At the HSE06 hybrid DFT level, B on Hf's site in monoclinic HfO2 (P21/c) (charge +1, spin 1, about C1 symmetry, nucleus: O with 3 Hf at 2.07 to 2.12 Å, 2.85 Å from the atom with the most spin) (remark: a lower, rearranged state exists) shows a ¹⁷O hyperfine coupling (Axx + Ayy + Azz)/3 of -5.16 MHz, a ¹⁷O anisotropic hfi parameter (A∥ − a)/2 of -3.13 MHz, a CQ(¹⁷O) of 1.39 MHz, an asymmetry parameter η of 0.55, a Voronoi spin population of the atom of 0.041 electrons and a spin-up minus spin-down s occupation in the atom's PAW sphere of 0.002 electrons. At the r2SCAN on HSE06 geometries level, Ge on Al's site next to a vacancy of Al in α-Al2O3 (R-3c) (charge -1, spin 1/2, about C1 symmetry, nucleus: O with 4 Al at 1.87 to 2.02 Å, 2.5 Å from the atom with the most spin) (remark: in a test radical the isotropic part was over 25% off the all-electron value) shows a ¹⁷O hyperfine coupling (Axx + Ayy + Azz)/3 of -20.8 MHz and a ¹⁷O anisotropic hfi parameter (A∥ − a)/2 of -20.9 MHz.